Calculated properties

compound & space group & functional & enthalpy of formation [eV/atom] \\
\hline
Nb2W5Co6 & R3m & r2SCAN meta-GGA & 0.0 \\
V4O3(PO4)2 & P-1 & r²SCAN+rVV10 & -2.6 \\
Y2O2Se & P-3m1 & r2SCAN meta-GGA & -3.4 \\
Ca2Sn2Ge3O12 & I4_1/acd & r²SCANh & -2.2 \\
Cd2ICl3 & P-3m1 & HSEsol & -1.1 \\
cubic perovskite AgNiF3 & Pm-3m & HSE06+D3 & -1.8 \\
Sr(OH)F (strontium hydroxide fluoride) & P-42_1m & r²SCAN+rVV10 & -2.9 \\
KNaC2 & P6_3/mmc & r2SCAN meta-GGA & 0.1 \\
BaBe2N2 & I4/mcm & HSE06 hybrid DFT & -1.0 \\
defect chalcopyrite CdAl2Te4 & - & HSE06 hybrid DFT & -0.6 \\
Ca2Ir2Si & C2/c & r2SCAN meta-GGA & -0.8 \\
Eu3O2(OH)2 & R-3m & DFT (PBE) & -2.2 \\